First-principles data

Au-Zn-Sn compound Au8ZnSn2 (C2/m); r2SCAN; ħω_p 5.51 eV; Fermi velocity v_F (rms) 8.70 ×10⁵ m/s; ρ_0λ product 15.1 ×10⁻¹⁶ Ω m²; plasma frequency along the direction where it is lowest 4.72 eV; largest principal value of ω_p 6.25 eV; resistivity × MFP along the best axis 12.5 ×10⁻¹⁶ Ω m²
Sr2DyNbO6 (P21/c); r2SCAN; E_form -3.40 eV/atom
Ra4CaMn2MoO12 (R3m); r2SCAN+U shifted to the HSE06 gap; n_⊥c (λ = 589 nm) 2.18; refractive index n_c at 589 nm 2.27
Zn3Co3(AsO4)4 (P21/c); HSE06; calculated band-gap energy 3.72 eV
CaMg14CrO16 (Pmmm); r2SCAN+U; average partial charge on calcium by Bader partitioning 1.48 e; average partial charge on magnesium by Bader partitioning 1.74 e; average partial charge on chromium by Bader partitioning 1.42 e; average partial charge on oxygen by Bader partitioning -1.71 e
Sr-Ni compound Sr2Ni (Pnma); r2SCAN+rVV10; Sr-4d N(E_F) per eV per Sr atom 0.49; Ni-3d N(E_F) per eV per Ni atom 0.36
Y-Sc compound YSc5 (Cm); r2SCAN; volume dependence of the magnetic moment, ∂ln m/∂ln V 0.04; bulk modulus −V(∂P/∂V) 53.1 GPa
cesium sulfide (CsS3) (P-1); HSE06; calculated direct band gap 2.72 eV; calculated SOC-corrected band gap 2.51 eV
Y-Zn-Al compound YZnAl3 (I4mm); r2SCAN; mean imaginary part of the interband dielectric function from 800 to 2500 nm 41
CsTlGeBr4 (I4mm); r2SCAN+rVV10; ΔE(VB1–VB2) 1.89 eV
lithium hexahydroxyplatinate (P21/c); r2SCAN; ΔE_hull 0.0 meV per atom; cohesion energy 3.90 eV/atom; mass per unit volume 4.25 g/cm^3; formation energy with SOC -1.247 eV/atom
CsNaZn2P2 (P-3m1); r2SCAN shifted to the HSE06 gap; n(0) 2.72; high-frequency dielectric constant 7.40; n at 589 nm 3.22; birefringence in the long-wavelength limit 0.465; birefringence at 589 nm 0.755; direct absorption onset at α = 1 μm⁻¹ 1.72 eV
Ti-Ta-Mo compound Ti2Ta3Mo4 (P-3m1); r2SCAN; n(Ti 3d) per atom summed over filled states 2.8; centroid of the occupied Ti 3d PDOS (E_F = 0) -1.46 eV; n(Ta 5d) per atom summed over filled states 4.0; centroid of the occupied Ta 5d PDOS (E_F = 0) -1.95 eV; n(Mo 4d) per atom summed over filled states 5.4; centroid of the occupied Mo 4d PDOS (E_F = 0) -1.89 eV
B4 Ga3 O12 Sn1 (R32); r2SCAN; magnitude of the spin contribution to the tin magnetic moment in the presence of SOC 0.20 μ_B
barium magnesium manganese sulfide (BaMgMnS3) (Cmcm); r2SCAN shifted to the HSE06 gap; refractive index along the a axis at 589 nm 2.38; n_b(589 nm) 2.32; refractive index n_c at 589 nm 2.36
LaCuPI (R-3m); r2SCAN+rVV10 shifted to the HSE06 gap; calculated optical absorption onset relative to E_g 0.38 eV; direct absorption onset at α = 10 μm⁻¹ 2.19 eV; linear absorption coefficient (direct transitions, 589 nm) 4.8 per μm; ideal PCE at 0.5 μm absorber thickness (direct transitions only) 19.9 %
Bi1 Se2 Te1 Y4 (P2/m); r2SCAN+rVV10; interband ε_2 at 0.5 eV 45; interband ε_2 at 0.75 eV 20; interband ε_2 at 1 eV 7.8; interband ε_2 at 1.25 eV 17; interband ε_2 at 1.5 eV 12; interband ε_2 at 2 eV 6.8
Ni-Cu-In compound Ni5CuIn2 (Pbam); r2SCAN; D(E_F) 0.63 per eV per atom
Mn-Ir compound Mn3Ir (P4/mmm); r2SCAN; unscreened Drude ħω_p 3.53 eV; lowest bare plasma energy over all polarisations 3.16 eV; lowest bulk plasmon energy 13.66 eV; percentage of solar radiation absorbed by an opaque slab 47 %; light transmittance τ_v of a 10 nm layer 20 %; width of the energy range where the principal components of Re ε differ in sign 0.00 eV
TaAuZn (P4/nmm); r2SCAN (remark: metallic, and in good metals electrons carry most of the heat); B/G ratio 3.47; v_l 3.82 km s⁻¹; transverse elastic wave velocity v_t 1.74 km s⁻¹; v_m 1.97 km s⁻¹; T_D 230 K; minimum lattice thermal conductivity κ_min 0.63 W/m-K
Rh4Pt3 (Imm2); r2SCAN; G 121 GPa; Young's modulus 315 GPa; Poisson ratio (ν) 0.31; mass per unit volume 16.4 g/cm^3; bulk modulus −V(∂P/∂V) 271 GPa; universal elastic anisotropy (A_U) 0.26
trisodium nitride (Pnma); r2SCAN; shortest Na–N bond length 2.34 Å
palladium copper telluride (Pd6CuTe) (C2/m); r2SCAN; reflectivity (450 nm) 55 %; reflectivity (550 nm) 62 %; reflectivity (633 nm) 65 %; reflectivity (650 nm) 65 %
bismuth platinum gallium oxide (BiPtGaO6) (P-31c); r2SCAN; mean atomic volume 11.5 Å^3/atom